Simulation summary

Task: estimate the PBEsol result for the neutral niobium vacancy (VNb) (site 2 of 2) in LaNb₂O₈Y in C2, no. 5 (supercell of 24 atoms).
Answer: total spin magnetic moment of the cell 4.999 μB and maximum site-projected spin moment 0.857 μB

Task: estimate the rev-vdW-DF2 result for phosphorus on the selenium site (PSe) (site 1 of 4) in MoSe₂Te₂W in P3m1, no. 156 (1 out of 12) (remark: doubtful).
Answer: total spin magnetic moment of the cell 0.423 μB and maximum site-projected spin moment 0.056 μB

Task: estimate the LDA result for a neutral indium self-interstitial (Inᵢ) in ordered In₀.₅Al₀.₅Sb in P3m1, no. 156 (supercell of 36 atoms) (remark: doubtful).
Answer: total spin magnetic moment of the cell 0.002 μB and maximum site-projected spin moment 0.000 μB

Q: What does HSE06 give for silver on the cadmium site (AgCd) in zinc-blende CdSe in F-43m, no. 216 (1 out of 16) (remark: doubtful)?
A: The total spin magnetic moment of the cell is 1 μB.

Task: estimate the B3LYP result for bismuth on the selenium site (BiSe) (site 2 of 3) in ordered MoSe₁.₅Te₀.₅ in P3m1, no. 156 (1 out of 12) (remark: doubtful).
Answer: total spin magnetic moment of the cell 0.500 μB and maximum site-projected spin moment 0.107 μB

Q: What does RPBE give for nitrogen on the oxygen site (NO) (4-fold site) in ordered In₀.₅Al₁.₅O₃ in R3, no. 146 (16.7% N substitution)?
A: The total spin magnetic moment of the cell is 1 μB and the maximum site-projected spin moment is 0.518 μB.

Task: estimate the PBE result for the neutral carbon vacancy (VC) (4-fold site) in C₅PbSi₄ in I-4, no. 82 (supercell of 30 atoms).
Answer: total spin magnetic moment of the cell 1.999 μB and maximum site-projected spin moment 0.123 μB

Task: estimate the LAK result for In substituting for Si in 3C-SiC in F-43m (1 in 16) (remark: doubtful).
Answer: total spin magnetic moment of the cell 0.344 μB and maximum site-projected spin moment 0.030 μB

Task: estimate the PBE+D3(BJ) result for tantalum on the zirconium site (TaZr) in S₆Sn₂Zr in P-3m1, no. 164 (1 out of 4) (remark: doubtful).
Answer: total spin magnetic moment of the cell 0.334 μB and maximum site-projected spin moment 0.113 μB

Task: estimate the r²SCAN result for phosphorus on the oxygen site (PO) in CsIO₃ in R3m, no. 160 (1 out of 27).
Answer: total spin magnetic moment of the cell 1 μB and maximum site-projected spin moment 0.408 μB

Q: What does MS2 give for the neutral phosphorus vacancy (VP) (site 4 of 6) in Al₁₂AsP₉Sb₂ in Cm, no. 8 (supercell of 24 atoms) (remark: doubtful: the moment doesn't fit the electron count, so bands are partly filled on this k-mesh)?
A: The total spin magnetic moment of the cell is 0.889 μB and the maximum site-projected spin moment is 0.113 μB.

Q: What does RPBE+D3 give for C substituting for N (next to 1 Ge and 2 Si) in Ge3Si3N8 in P-6 (12.5% C)?
A: The total spin magnetic moment of the cell is 1 μB and the maximum site-projected spin moment is 0.234 μB.

Task: estimate the PBE result for fluorine on the oxygen site (FO) in a sheet of IOY (1 out of 8) (remark: doubtful).
Answer: total spin magnetic moment of the cell 0.000 μB and maximum site-projected spin moment 0.000 μB

Task: estimate the r2SCAN+rVV10 result for a neutral nitrogen self-interstitial (Nᵢ) in α-Ge₃N₄ (supercell of 28 atoms).
Answer: total spin magnetic moment of the cell 1 μB and maximum site-projected spin moment 0.358 μB

Q: What does LDA give for neutral sulfur on the tungsten site (SW) in ordered W₀.₅Mo₀.₅S₂ in R3m, no. 160 (supercell of 24 atoms) (remark: doubtful)?
A: The total spin magnetic moment of the cell is 0.345 μB and the maximum site-projected spin moment is 0.049 μB.

Task: estimate the r2SCAN+D3(BJ) result for gallium on the silicon site (GaSi) in Cd₂GeO₆Si in R3, no. 146 (1 out of 4).
Answer: total spin magnetic moment of the cell 0.997 μB and maximum site-projected spin moment 0.071 μB

Task: estimate the r²SCAN result for the neutral cobalt vacancy (VCo) in Co₂MgO₄ in Fd-3m, no. 227 (supercell of 28 atoms) (remark: doubtful).
Answer: total spin magnetic moment of the cell 3 μB and maximum site-projected spin moment 0.369 μB

Task: estimate the PBEsol result for a neutral Sb vacancy (3-fold site) in a sheet of Sb2STe2 (35-atom cell) (remark: doubtful).
Answer: total spin magnetic moment of the cell 0.000 μB and maximum site-projected spin moment 0.000 μB

Q: What does PBE+D3(BJ) give for As substituting for S (site 4 of 6) in WMo3S6Se2 in P3m1 (1 in 18) (remark: doubtful)?
A: The total spin magnetic moment of the cell is 0.124 μB and the maximum site-projected spin moment is 0.021 μB.

Task: estimate the mBJ result for a neutral C vacancy (next to 3 C and 1 Ge) in GeC7 in P-43m (64-atom cell).
Answer: total spin magnetic moment of the cell 2 μB and maximum site-projected spin moment 0.193 μB

Task: estimate the PBEsol result for the neutral antimony vacancy (VSb) in a sheet of BiSbSeTe₂ (supercell of 35 atoms) (remark: doubtful).
Answer: total spin magnetic moment of the cell 0.001 μB and maximum site-projected spin moment 0.000 μB

Q: What does vdW-DF2 give for the neutral nickel vacancy (VNi) in NiPS₃ in C2/m, no. 12 (supercell of 30 atoms)?
A: The total spin magnetic moment of the cell is 0.000 μB and the maximum site-projected spin moment is 1.142 μB.

Q: What does AM05 give for the neutral arsenic vacancy (VAs) (site 1 of 3) in As₂Mg₃ in P4₂/nmc, no. 137 (supercell of 40 atoms) (remark: doubtful)?
A: The total spin magnetic moment of the cell is 0.000 μB and the maximum site-projected spin moment is 0.000 μB.

Q: What does vdW-DF-cx give for lead on the indium site (PbIn) in InTe in P6₃/mmc, no. 194 (-1.2% biaxial strain in the (0001) plane, 1/16 doping) (remark: doubtful: the moment doesn't fit the electron count, so bands are partly filled on this k-mesh)?
A: The total spin magnetic moment of the cell is 0.558 μB and the maximum site-projected spin moment is 0.077 μB.